First-principles data

| Compound | System | Functional | Remark | Initial-state Ga 1s binding-energy shift (relative to its element's mean in the defect-free film) [eV] | Initial-state Ga 1s binding-energy shift (relative to the same atom without the defect) [eV] |
|---|---|---|---|---|---|
| amorphous Ga-Zn oxide (Ga:Zn = 5:1) | Ga atom (with a share of the trapped electrons; neighbours O at 1.86 and 1.98 Å; H at 1.63 Å; nearest metal Ga at 2.56 Å; 1.62 Å from the defect) at an O vacancy with one H 2.9 Å away (charge -1; as H on metal; the missing O was bonded to 3 Ga; the metals nearest to the vacant site are Ga at 1.5 Å, Ga at 1.6 Å, Ga at 2.1 Å, Ga at 3.1 Å and Ga at 3.5 Å) | r²SCAN | not checked against measurements; a learned potential made the glass; metals trap two of the electrons; without the cell's charged background, about 0.2 eV higher per unit of positive charge; with the core hole its sign may differ | -0.03 | -0.26 |
| amorphous Ga-Zn oxide (Ga:Zn = 2:1) | Ga atom (bonded to 4 O; 3.48 Å from the defect) at an O vacancy (charge 0; the missing O was bonded to 2 Ga and 1 Zn; nearest metals Ga at 1.2 Å, Ga at 1.5 Å, Zn at 2.7 Å, Ga at 3.5 Å and Zn at 3.6 Å) | r²SCAN | not checked against measurements; a learned potential made the glass; includes a lasting rearrangement of the glass; with the core hole its sign may differ | 0.55 | 0.18 |
| amorphous Ga-Zn oxide (Ga:Zn = 1:1) | Ga atom (bonded to 4 O; 3.26 Å from the defect) at an O vacancy (charge 0; the missing O was bonded to 1 Ga and 2 Zn; nearest metals Ga at 1.4 Å, Zn at 1.5 Å, Zn at 1.8 Å, Ga at 3.3 Å and Ga at 3.4 Å) | r²SCAN | not checked against measurements; a learned potential made the glass; with the core hole its sign may differ | 0.00 | -0.06 |
| amorphous In-Ga-Zn-O (In:Ga:Zn = 1:4:1) | Ga atom (bonded to 5 O; 3.83 Å from the defect) at an O vacancy (charge +2; the missing O was bonded to 1 In, 2 Ga and 1 Zn; nearest metals Ga at 1.9 Å, Zn at 2.2 Å, In at 2.3 Å, Ga at 2.4 Å and Ga at 3.5 Å) | r²SCAN | not checked against measurements; a learned potential made the glass; includes a lasting rearrangement of the glass; without the cell's charged background, about 0.2 eV higher per unit of positive charge; with the core hole its sign may differ | 0.23 | 0.31 |
| amorphous In-Ga oxide (In:Ga = 1:5) | Ga atom (neighbours O at 1.82, 1.84 and 1.88 Å; H at 1.59 Å; nearest metal Ga at 2.87 Å; 1.59 Å from the defect) at an O vacancy holding two H (charge +2; as one H on metal and a hydroxyl; the missing O was bonded to 3 Ga; nearest metals Ga at 1.8 Å, Ga at 2.1 Å, Ga at 2.1 Å, Ga at 3.1 Å and Ga at 3.6 Å) | r²SCAN | not checked against measurements; a learned potential made the glass; without the cell's charged background, about 0.2 eV higher per unit of positive charge; with the core hole its sign may differ | 0.20 | 0.15 |
| amorphous Ga-Zn-O with Ga:Zn = 1:2 | Ga atom (neighbours O at 1.85, 1.87 and 1.88 Å; H at 1.65 Å; nearest metal Zn at 2.97 Å; 1.65 Å from the defect) at an O vacancy holding two H (charge +2; as one H on metal and a hydroxyl; the missing O was bonded to 1 Ga and 3 Zn; nearest metals Ga at 1.7 Å, Zn at 2.1 Å, Zn at 2.3 Å, Zn at 2.9 Å and Ga at 3.4 Å) | r²SCAN | not checked against measurements; a learned potential made the glass; without the cell's charged background, about 0.2 eV higher per unit of positive charge; with the core hole its sign may differ | 0.87 | 0.53 |
| amorphous InGaZnO4 (cooled at 270 K/ps) | Ga atom (bonded to 5 O; to 4 O without the defect; 3.85 Å from the defect) at an O vacancy with one H 3.0 Å away (charge -1; as H on metal; the missing O was bonded to 1 In, 1 Ga and 1 Zn; the metals nearest to the vacant site are Zn at 1.6 Å, In at 2.0 Å, Ga at 2.5 Å, Zn at 3.1 Å and Zn at 3.5 Å) | r²SCAN | not checked against measurements; a learned potential made the glass; it may ionize in a larger cell; metals trap two of the electrons, and in HSE06 such forms are almost never as stable as charge +1; includes a lasting rearrangement of the glass; without the cell's charged background, about 0.2 eV higher per unit of positive charge; with the core hole its sign may differ | -0.26 | -0.57 |
| amorphous In-Ga oxide (In:Ga = 3:1) | Ga atom (neighbours O at 1.81, 1.87 and 1.87 Å; H at 1.56 Å; nearest metal Ga at 3.04 Å; 1.56 Å from the defect) at an O vacancy holding one H (charge -1; as H on metal; the missing O was bonded to 2 In and 2 Ga; nearest metals Ga at 1.8 Å, In at 2.3 Å, In at 2.6 Å, Ga at 3.4 Å and Ga at 3.5 Å) | r²SCAN | not checked against measurements; a learned potential made the glass; the structure isn't a minimum in HSE06; it may ionize in a larger cell; metals trap two of the electrons, and in HSE06 such forms are almost never as stable as charge +1; includes a lasting rearrangement of the glass; without the cell's charged background, about 0.2 eV higher per unit of positive charge; with the core hole its sign may differ | -0.03 | 0.08 |
| amorphous In-Ga oxide (In:Ga = 1:2) | Ga atom (bonded to 4 O; 2.92 Å from the defect) at interstitial H (charge -1; as a hydroxyl; nearest metals Ga at 2.3 Å, Ga at 2.5 Å, In at 2.5 Å, Ga at 2.9 Å and In at 3.0 Å) | r²SCAN | not checked against measurements; a learned potential made the glass; metals trap two of the electrons, and in HSE06 such forms are almost never as stable as charge +1; includes a lasting rearrangement of the glass; without the cell's charged background, about 0.2 eV higher per unit of positive charge; with the core hole its sign may differ | 0.26 | 0.25 |
| amorphous In-Ga-Zn-O (In:Ga:Zn = 1:2:1) | Ga atom (bonded to 4 O; 3.68 Å from the defect) at an O vacancy (charge +2; the missing O was bonded to 1 In, 1 Ga and 1 Zn; nearest metals In at 2.1 Å, Zn at 2.3 Å, Ga at 2.6 Å, Ga at 3.7 Å and Ga at 3.9 Å) | r²SCAN | not checked against measurements; a learned potential made the glass; without the cell's charged background, about 0.2 eV higher per unit of positive charge; with the core hole its sign may differ | -0.20 | 0.14 |
| amorphous In-Ga-O with In:Ga = 1:1 | Ga atom (bonded to 4 O; 2.77 Å from the defect) at an O vacancy holding one H (charge +1; as H on metal; the missing O was bonded to 1 In and 2 Ga; nearest metals Ga at 1.9 Å, In at 2.2 Å, Ga at 2.4 Å, Ga at 2.9 Å and Ga at 3.5 Å) | r²SCAN | not checked against measurements; a learned potential made the glass; without the cell's charged background, about 0.2 eV higher per unit of positive charge; with the core hole its sign may differ | 0.43 | 0.15 |
| Ga2O3 in the amorphous state | Ga atom (bonded to 4 O; 3.67 Å from the defect) at interstitial H (charge +1; as a hydroxyl; nearest metals Ga at 2.4 Å, Ga at 2.7 Å, Ga at 3.1 Å, Ga at 3.3 Å and Ga at 3.3 Å) | r²SCAN | not checked against measurements; a learned potential made the glass; without the cell's charged background, about 0.2 eV higher per unit of positive charge; with the core hole its sign may differ | 0.28 | 0.02 |
| amorphous Ga-Zn-O with Ga:Zn = 1:5 | Ga atom (bonded to 4 O; 3.21 Å from the defect) at an O vacancy with one H 2.1 Å away (charge -1; as H on metal; the missing O was bonded to 1 Ga and 2 Zn; the metals nearest to the vacant site are Ga at 1.4 Å, Zn at 1.7 Å, Zn at 1.7 Å, Zn at 2.9 Å and Ga at 3.2 Å) | r²SCAN | not checked against measurements; a learned potential made the glass; metals trap two of the electrons, and in HSE06 such forms are almost never as stable as charge +1; without the cell's charged background, about 0.2 eV higher per unit of positive charge; with the core hole its sign may differ | -0.07 | -0.16 |
| amorphous In-Ga-Zn-O (In:Ga:Zn = 3:2:1) | Ga atom (bonded to 4 O; 2.33 Å from the defect) at interstitial H (charge -1; as a hydroxyl; nearest metals Ga at 2.3 Å, Ga at 2.6 Å, Zn at 2.6 Å, Ga at 2.7 Å and In at 2.9 Å) | r²SCAN | not checked against measurements; a learned potential made the glass; it may ionize in a larger cell; metals trap two of the electrons, and in HSE06 such forms are almost never as stable as charge +1; without the cell's charged background, about 0.2 eV higher per unit of positive charge; with the core hole its sign may differ | 0.33 | 0.42 |
| amorphous In-Ga-Zn-O (In:Ga:Zn = 3:1:2) | Ga atom (bonded to 4 O; 3.84 Å from the defect) at an O vacancy (charge +2; the missing O was bonded to 4 In; nearest metals In at 2.3 Å, In at 2.4 Å, In at 2.5 Å, In at 2.6 Å and Ga at 3.5 Å) | r²SCAN | not checked against measurements; a learned potential made the glass; without the cell's charged background, about 0.2 eV higher per unit of positive charge; with the core hole its sign may differ | 0.09 | 0.29 |
| amorphous In-Ga-Zn-O (In:Ga:Zn = 1:3:2) | Ga atom (bonded to 5 O; to 4 O without the defect; 2.57 Å from the defect) at interstitial H (charge -1; as a hydroxyl; nearest metals Zn at 2.3 Å, Zn at 2.4 Å, Ga at 2.6 Å, In at 2.6 Å and In at 3.0 Å) | r²SCAN | not checked against measurements; a learned potential made the glass; metals trap two of the electrons, and in HSE06 such forms are almost never as stable as charge +1; without the cell's charged background, about 0.2 eV higher per unit of positive charge; with the core hole its sign may differ | -0.37 | -0.56 |